a-Al2O3 with an OH site density of 7.2 sites/nm², reaction O-H* + Mo(NMe2)4 → O-Mo(NMe2)3* + HNMe2 (Mo(NMe2)4 = tetrakis(dimethylamido)molybdenum) at a full inhibitor layer of bis(dimethylamino)dimethylsilane (bound by SiMe2(NMe2)2 + H* → SiC4H12N* + C2H7N; 1.8 per nm²), less one molecule per cell,, 10 Pa gas pressure, 1.11 nm² cell | transition-state theory on HSE06-D3(BJ)//r2SCAN+rVV10 (remark: not checked against measurements; its electronic state is in doubt; one patch of a glass that a learned potential made; the slab has a lower form; with estimated vibrations) | Arrhenius activation energy of desorption of the gaseous product (250 °C): 0.90 eV | log10 of the rate constant of desorption of the gaseous product in s⁻¹ (250 °C): 10.1
InGaZnO4 in a low-density amorphous state at 5.53 g/cm³, O atom (bonded to 3 In and 1 Zn; 3.71 Å from the defect) at interstitial H (charge -1; as H on metal; nearest metals In at 1.8 Å, In at 2.1 Å, Zn at 2.9 Å, In at 3.4 Å and In at 3.5 Å) | LAK on r2SCAN geometries (remark: such values missed their lab check; a learned potential made the glass; usually not the lowest form at this charge) | quadrupole coupling C_Q of ¹⁷O: 2.56 MHz
amorphous In-Ga-Zn oxide (In:Ga:Zn = 2:1:1), In atom (bonded to 5 O; 3.30 Å from the defect) at interstitial H (charge +1; as a hydroxyl; nearest metals Zn at 2.5 Å, In at 2.7 Å, In at 2.8 Å, In at 3.2 Å and In at 3.2 Å) | LAK on r2SCAN geometries (remark: such values missed their lab check, which had only other elements; a learned potential made the glass) | quadrupole coupling C_Q of ¹¹⁵In: 210 MHz
Mo-decorated Σ9 (221)[1-10] symmetric tilt grain boundary in fcc Cu, replacing Cu, 5.21 solute atoms per nm² | PBEsol + Landauer transport (remark: the same calculation in r2SCAN missed its lab check on pure metals' clean boundaries; the solute changed the boundary's structure; may not be converged) | specific resistance added to the clean boundary's: 0.719 fΩ m² | specific resistance: 0.965 fΩ m² | mean electron reflection probability: 52.4 % | Landauer conductance per area: 0.5429 ×10¹⁵ S/m²
gaseous TaCl5(CO), name: carbonylpentachlorotantalum | ωB97M-V//ωB97X-D3(BJ) | Cl 3p share of the orbital emptied by vertical ionization: 100 % | root-mean-square radius of the orbital emptied by vertical ionization: 2.5 Å
amorphous In-Ga-Zn-O (In:Ga:Zn = 4:2:3), Ga atom (bonded to 5 O; 3.78 Å from the defect) at an O vacancy holding one H (charge -1; as H on metal; the missing O was bonded to 2 In and 1 Ga; nearest metals In at 1.9 Å, In at 2.1 Å, Ga at 2.9 Å, In at 3.1 Å and Ga at 3.2 Å) | DFT (r2SCAN) (remark: such values missed their lab check; a learned potential made the glass; it may ionize in a larger cell; metals trap two of the electrons, and in HSE06 such forms are almost never as stable as charge +1; includes a lasting rearrangement of the glass; the sign means little, as η is near 1) | quadrupole coupling C_Q of ⁷¹Ga: -20.4 MHz | field-gradient asymmetry η: 0.94
the transition state of the gas-phase oxidative addition Pt(acac)2 + H2O → PtH(acac)2(OH), singlet path; acac: acetylacetonate | ωB97X-D3(BJ) | magnitude of the imaginary frequency: 1254 cm-1 | total Hirshfeld charge on the first reactant's atoms: 0.07 e
Cs2AgAuCl6 [Fm-3m], r2SCAN structure | DFT (r2SCAN) (remark: without dispersion, so weakly bound layers or chains may lie too far apart) | ballistic conductance per area (across the (001) plane): 0.176 ×10¹⁵ S/m² | ballistic conductance per area (across the (110) plane): 0.201 ×10¹⁵ S/m² | ballistic conductance per area (across the (111) plane): 0.203 ×10¹⁵ S/m²
gas-phase H2O⁺ formation via e⁻ + NbF5(OH2) → NbF5 + H2O⁺ + 2e⁻ | B2GP-PLYP-D3(BJ)//ωB97X-D3(BJ) (remark: not checked against measurements) | thermochemical threshold energy at 0 K: 13.28 eV
amorphous In-Ga-Zn-O (In:Ga:Zn = 1:2:1), O atom (neighbours Ga at 1.93 Å (which has 4 O), Ga at 1.96 Å (3 O), Zn at 2.20 Å (5 O), In at 2.29 Å (6 O); 2.67 Å from the defect) at an O vacancy (charge +1; the missing O was bonded to 1 In, 1 Ga and 1 Zn; nearest metals Ga at 1.9 Å, Zn at 2.0 Å, In at 2.9 Å, Ga at 3.1 Å and Ga at 3.2 Å) | DFT (r2SCAN) (remark: a learned potential made the glass; this form is never the stable one in HSE06) | net s spin on the atom (in its PAW sphere): 0.006 electrons | net p spin on the atom (in its PAW sphere): 0.063 electrons
adsorbate-free cubic-phase TaN(100) with structural distortion, surface Ta atom (bonded to 3 N, and to N of the adsorbate; level with the adsorbate-free surface's top heavy atom) beside reacted NF3 (split into N (on Ta) and 3 × F (on Ta)), adsorbed at a surface density of 0.65 × 10¹⁴ per cm² | PBEsol ΔSCF on r2SCAN+rVV10 geometries (remark: its lab check passed, but had no case like this; the thin slab distorts; the surface is metastable, as it has a lower form; the slab is probably too thin, so it may be 0.4 eV off; other products may be lower) | core-level Ta 4f7/2 binding-energy shift (relative to the substrate's own line): -0.48 eV
slab model of the orthorhombic Pca21 HfO2 (101) surface (free-standing, 10 cation layers), bulk P ∥ c, clean slab | one-shot HSE06 on r2SCAN+rVV10 orbitals and geometries (remark: not checked against measurements; includes the effect of the field from its faces' net charge; it may have no barrier to the lower form; only metastable) | excess energy per surface area (mean of both faces, relative to the crystal): 2.024 J/m² | energy relative to the bulk monoclinic (P21/c) phase: 531.6 meV per cation
MoCp(CO)2(NO) adsorbed on Mo(110) precovered with 11.4 O per nm², cell cross-section 1.75 nm^2 | RPBE//rev-vdW-DF2 (remark: the same calculation in rev-vdW-DF2 missed its lab check on clean surfaces; the layer rearranges into a higher form than its reference, and a lower one may exist; an adsorbed state may be short-lived; it may split as it lands; the layer has a lower arrangement that the search missed) | change in adsorption energy from the clean surface (positive if weaker): 3.42 eV
β-Si3N4(0001) with 6.0 NH2 and 6.0 NH per nm², band of the N-H stretch of weakly hydrogen-bonded NH2 bonded to Hf and Si (the higher in wavenumber of 2 such; one mode per cell) at the reacting site after the step N-HfCl3* + NH3 → N-HfCl2(NH2)* + HCl (earlier: HfCl4 binds at N-H and loses Cl as HCl), 1.5 nm² cell | DFT (PBEsol) (remark: such values missed their lab check in r2SCAN+rVV10; the product may have lower forms) | harmonic wavenumber: 3396 cm-1
In/Ta co-substituted Hf0.5Zr0.5O2 (monoclinic, P21/c) with cation fractions of 12.5% and 12.5%, respectively, σ = 0, single SQS configuration, Hf12Zr12In4Ta4O64 | r2SCAN+rVV10 | mean static permittivity (at fixed strain): 19.2 | lowest principal static permittivity (at fixed strain): 15.5 | middle principal static permittivity (at fixed strain): 20.4 | highest principal static permittivity (at fixed strain): 21.6
[PdCl(H2O)3]+ in aqueous media, square-planar coordination, spin singlet | ωB97M-V/SMD//B3LYP-D4 with no outer waters | HOMO energy: -10.220 eV | LUMO energy (may be a diffuse state): -1.029 eV | continuum solvation energy: -349.1 kJ/mol | dipole moment (about the center of mass): 10.91 D